bare Rh(111), surface Rh atom (bonded to 9 Rh, and to Cl of the adsorbate; level with the adsorbate-free surface's top heavy atom; one of 6 alike) beside reacted WCl6 (split into Cl5W (on Rh) and Cl (on Rh)), coverage 1.01 per nm² by RPBE ΔSCF on r2SCAN+rVV10 geometries (remark: its lab check passed, but had no case like this; other products may be lower) -> BE(Rh 3d5/2) relative to the Fermi edge with single-line experimental calibration 306.88 eV, Rh 3d5/2 chemical shift referenced to the substrate's own Rh 3d5/2 line -0.34 eV
aluminum- and cerium-doped Pca2_1 Hf0.5Zr0.5O2 with the two dopants on 6.25% and 3.12% of the cation sites respectively and 1.56% of the O sites vacant for charge compensation, zero stress, single Zr15Hf14Al2CeO63 SQS, single domain, axis 1 ∥ long axis, axis 3 ∥ P (fluorite reference) by GGA-PBEsol (remark: not checked against measurements) -> C44 76 GPa, C55 63 GPa, C66 106 GPa
the gas-phase ion-pair formation e⁻ + SiMe3(OH) → SiMe2(OH)⁺ + CH3⁻ + e⁻ by PBE0-D3(BJ)//ωB97X-D3(BJ) (remark: not checked against measurements) -> thermochemical onset at 0 K 10.11 eV
a-InGaZnO4 (cooling rate 3 K/ps), In atom (bonded to 5 O; to 6 O without the defect; 2.57 Å from the defect) at an O vacancy holding two H (charge +2; as one H on metal and a hydroxyl; the missing O was bonded to 1 In, 1 Ga and 2 Zn; nearest metals Ga at 1.9 Å, Zn at 2.1 Å, Zn at 2.5 Å, In at 2.6 Å and Ga at 3.5 Å) by HSE06 on r2SCAN geometries (remark: such values missed their lab check, which had only other elements; a learned potential made the glass; includes a lasting rearrangement of the glass) -> ¹¹⁵In NMR quadrupolar coupling parameter C_Q -467 MHz
TMA/AlN(10-10) (clean surface), non-dissociative adsorption, θ = 1.08 nm⁻² by r2SCAN+rVV10 (remark: at best metastable, as a reacted form is lower in r2SCAN+rVV10) -> deformation energy of the surface 0.51 eV, adsorbate preparation energy 1.79 eV, interaction term of the adsorption energy, with adsorbate and surface in their deformed geometries -5.31 eV, change in nonlocal dispersion energy on adsorption -0.39 eV
CH2OH* → CHOH* + H* on the Al-terminated Al3Ta(110) surface by RPBE//rev-vdW-DF2 (remark: not checked against measurements) -> reaction energy with each species adsorbed separately 1.28 eV
substitutional fluorine impurity (F_O) in an amorphous oxide of In and Zn in the atomic ratio 1:3, at the oxygen position bound to zinc at 1.95, 1.99 and 2.04 Å and to indium at 2.08 Å before defect formation by HISS (remark: a learned potential made the glass; not checked against measurements; one site in one model; may include the glass's own relaxation; the ion has left its site, so it's more like an interstitial near a neutral vacancy) -> (1+/1-) level's depth below the conduction band minimum -0.41 eV
monoclinic hafnium oxide [P2_1/c, no. 14], complex formed by silicon at the hafnium position and the oxygen self-interstitial (Si(Hf)–O(i)), global-minimum configuration found for each charge state by HSE06 hybrid DFT (remark: the supercell may bias an open shell's anisotropy; not checked against measurements) -> Fermi level above E_V at which the stable charge state changes between +1 and 0, for a hydrostatic volume change of -1.5% 1.253 eV, Fermi level above E_V at which the stable charge state changes between +1 and 0, for a hydrostatic volume change of +1.5% 1.063 eV, ε(+1/0) − E_VBM at -2% biaxial (001) strain 1.349 eV, ε(+1/0) − E_VBM at +2% biaxial (001) strain 0.906 eV, ε(+1/0) − E_VBM under [100] uniaxial stress at -1% strain 1.189 eV, ε(+1/0) − E_VBM under [100] uniaxial stress at +1% strain 1.105 eV
tungsten carbide (WC) [P-6m2, no. 187], freestanding 1.17 nm thick membrane with (11-20) surface orientation, made, 8-layer slab at 300 K, current in the [0001] direction by r2SCAN meta-GGA (remark: not checked against measurements; magnetic here, unlike the bulk, perhaps spuriously; functionals differ widely on its moments) -> width-normalised Sharvin conductance G_Sh/W 6.61 G₀/nm, area-specific ballistic conductance G_bal/A 0.439 ×10¹⁵ S/m², specific ballistic conductance (G/A) divided by its bulk value 1.98, fraction of bulk conductivity at the same constant scattering time 1.61, majority-spin ballistic conductance fraction G_maj/(G_maj + G_min) 65 %
Si3Ge (P-4m2) with B on 2.08% of the Si sites (7.5×10²⁰ cm⁻³), ordered alloy, periodic array of neutral dopants, site beside 4 Si, at the undoped r2SCAN lattice, site symmetry -42m, no spin-orbit coupling by TASK on r2SCAN geometries (remark: not checked against measurements; another form is close in energy, and other methods may prefer it) -> carrier group velocity at the Fermi surface divided by that of the pristine host band, corrected for the array's zone folding 1, unfolded-band spectral weight at k_F 99 %, B-projected weight of the band at E_F 1.9 %, band weight on replaced host atom (undoped, at FS) 1.3 %
the gas-phase dissociative ionization e⁻ + CoS2 → CoS⁺ + S + 2 e⁻ by CCSD(T)//ωB97X-D3(BJ) (remark: not checked against measurements; a ground state's spin is unsure) -> thermochemical onset at 0 K 10.84 eV
Co substituting for Cu at the (101)[010] symmetric tilt grain boundary in θ-CuAl2, 1.08 solute atoms per nm² by r2SCAN meta-GGA (remark: a lower structure of the clean boundary exists) -> minimum Co–Al separation 2.32 Å, minimum Co–Cu separation 2.42 Å, expansion normal to the boundary relative to the clean boundary -0.01 Å
Pd3Te2 [Cmcm, no. 63], geometry optimized at the r²SCAN level, axis convention a < c < b by r2SCAN with spin–orbit coupling -> ρ₀λ product along a (constant mean free path approximation) 12.2 ×10⁻¹⁶ Ω m², product of bulk resistivity and electron mean free path for current along b, with constant mean free path 22.2 ×10⁻¹⁶ Ω m², (ρ₀λ)_c, constant mean free path 11.0 ×10⁻¹⁶ Ω m², ρ_0λ from the directionally averaged conductivity in the constant-mean-free-path approximation 13.8 ×10⁻¹⁶ Ω m²
Ru cluster with 6 atoms on Co(0001), adsorbed without reacting with the surface by r2SCAN+rVV10 (remark: this method missed its lab check; a larger cell may hold a lower, longer shape; its magnetic state differs between methods) -> energy of the heaped or upright form less the flat-lying form 1.21 eV
pair of Ga2S3 monolayers isostructural with α-In2Se3 and stacked as AbBcA (lower, fourfold side down) and BaCcB (upper, fourfold side up), bottom-up stacking notation, uppercase anions by rev-vdW-DF2 with spin-orbit coupling (remark: not checked against measurements) -> E_v relative to the top-surface vacuum level (maximum at k = 0.31 × ΓM from Γ) -5.500 eV, fraction of the VBM state localized on layer 1 from the bottom 70 %, fraction of the VBM state localized on layer 2 from the bottom 30 %, CBM energy at the Γ point referenced to the top-surface vacuum level -3.969 eV, share of the CBM partial charge density in layer 1 from the bottom 44 %, share of the CBM partial charge density in layer 2 from the bottom 56 %
gaseous In(OH)2, name: dihydroxoindium by PBE0-D3(BJ)//ωB97X-D3(BJ) (remark: not checked against measurements) -> ionization energy without geometry relaxation 8.61 eV, adiabatic ionisation energy 7.72 eV, vertical first electron affinity 1.82 eV, EA (adiabatic) 2.28 eV, vertical detachment energy (VDE) of the anion 2.60 eV
bare Ru(0001) slab, O atom (bonded to H and C, and to Ru of the surface) of intact adsorbed MeOH, surface coverage 0.99 nm⁻² by r2SCAN+rVV10 -> O–H bond length 0.97 Å, O–C bond length 1.44 Å, distance from adsorbate O to the bonded surface Ru atom 2.24 Å, z − z(top heavy atom of the adsorbate-free surface) 2.3 Å
gaseous GaH3(NHMe2), name: (dimethylamine)trihydridogallium by ωB97M-V//ωB97X-D3(BJ) (remark: not checked against measurements; the ion is at best metastable) -> E(neutral) − E(anion) at the optimised anion geometry (weakly bound fragments) 1.13 eV
borophosphosilicate glass with three B and two P to 14 Si (modelled as Si28B6P4O75), one CO2 molecule, at one cell's lowest site, centred 2.71 Å from the nearest atom of the undisturbed glass, closest contact C to O 2.77 Å, at rest by r2SCAN+rVV10 (remark: the glass is a bond-switching model) -> 7th highest harmonic eigenfrequency of the guest with the glass immobilised 100 cm⁻¹, 8th highest harmonic eigenfrequency of the guest with the glass immobilised 90 cm⁻¹, 9th highest harmonic eigenfrequency of the guest with the glass immobilised 80 cm⁻¹
OH-covered am-Al2O3 in a rearranged geometry, with 1.8 × 10¹⁴ OH/cm² replaced by Cl, reaction OH(surface) + 1/2 Cl2(g) → Cl(surface) + 1/2 O2(g) + 1/2 H2(g), surface unit cell of 1.11 nm² by r2SCAN+rVV10 (remark: not checked against measurements; a rebuilt layer, which a real surface needn't reach; one patch of a glass that a learned potential made) -> average ΔE of reaction over the coverage range from zero to the present coverage 1.30 eV
O vacancy with one H inside, in amorphous InSnO (cation ratio In:Sn = 9:1), q = +1, d(H–Sn) = 2.07 Å, d(H–In) = 2.10, 2.22 Å, nearest H···O = 2.69 Å by r2SCAN meta-GGA (remark: a learned potential made the glass; this method's wavenumbers just missed their lab check) -> highest H vibrational frequency in the harmonic approximation 1056 cm⁻¹, Bader atomic charge of H -0.51 e
amorphous Ga-Zn oxide (Ga:Zn = 5:1), O atom (bonded to 4 Ga at 1.97 to 2.15 Å), defect-free, quenched sample 1 by LAK on r2SCAN geometries (remark: such values missed their lab check; a learned potential made the glass) -> C_Q (e²qQ/h) of ¹⁷O -0.98 MHz
Na adatom on freestanding monolayer 1T-PtSe2 by rev-vdW-DF2 (remark: depends on the cell's size; not checked against measurements) -> binding energy of the free neutral atom to the sheet (positive if bound) 1.63 eV
alpha-quartz silica, palladium at the silicon position (Pd(Si)), net spin moment: 2 μB for charge 0, 1 μB for charge -1, metastable defect configuration for charge -1 by r2SCAN meta-GGA (remark: the spin is unsure; a lower state was found; such values missed their lab check) -> PL band width W(0 K) for electron capture by the 0 state 0.56 eV, free-to-bound emission linewidth at 0 K (hole capture in charge state -1) 0.55 eV